First-principles data

Crystal & Symmetry & Theory & Calculated E$_g$ [eV] & experiment \\
\hline
gold phosphide (Au$_3$P$_{11}$) & Cm, monoclinic & r2SCAN & 0.68 & - \\
V3Se2S4 & P3m1 & HSE06 & 0.00 & - \\
iron silicide (FeSi) & C2/m, monoclinic & HSE06 & 0.00 & FeSi (cubic, P213): band gap = 0.06 eV (approximate, below 100 K; gap closes at higher temperature) \\
yttrium tungsten nitride (YWN$_3$) & Pmc2$_1$, orthorhombic & HSE06 & 2.54 & - \\
lanthanum cobalt boride (La$_3$Co$_{13}$B$_2$) & P6/mmm, hexagonal & r2SCAN & 0.00 & - \\
RbSbC$_2$O$_6$ & C2/c, monoclinic & HSE06 & 5.78 & - \\
NiTiF6 & Fm-3m & HSE06 & 5.19 & - \\
lead zirconium oxide (PbZrO$_3$) & Pnma, orthorhombic & HSE06 & 3.69 & - \\
VK$_2$P$_2$S$_7$ & C2/m, monoclinic & HSE06 & 2.12 & - \\
Rb$_2$LiLaB$_2$O$_6$ & P2$_1$/c, monoclinic & HSE06 & 5.82 & - \\
bismuth antimonide (Bi$_5$Sb$_7$) & Cm, monoclinic & HSE06 & 0.00 & - \\
CsIOF4 & Pnma & HSE06 & 6.64 & - \\
ZnInP & R-3m & HSE06 & 0.00 & - \\
Tl4CeY3S8 & R-3m & HSE06 & 2.06 & - \\
Y$_2$Se$_2$S & Immm, orthorhombic & HSE06 & 1.85 & - \\
La2Pd4ZnGa3 & P-4m2 & r2SCAN & 0.00 & - \\
PbScO2F & P4mm & HSE06 & 3.65 & - \\
Eu$_3$Si$_2$As$_4$ & P2$_1$/c, monoclinic & r2SCAN+rVV10 & 0.00 & - \\
TcBaO$_4$Br & C2/m, monoclinic & HSE06 & 2.12 & - \\
La2ScRh3Sb4 & P-4m2 & r2SCAN & 0.00 & - \\
Ba$_3$Li$_4$Si$_2$N$_6$ & C2/m, monoclinic & HSE06 & 2.66 & - \\
barium copper plutonium nitride (BaCuPu$_2$N$_4$) & Cmcm, orthorhombic & HSE06 & 0.00 & - \\
potassium gallium sulfide (K$_3$GaS$_3$) & P2$_1$/c, monoclinic & HSE06 & 4.01 & - \\
YNiRh$_2$Ga$_4$ intermetallic & R$\bar{3}$m, rhombohedral & r2SCAN & 0.00 & - \\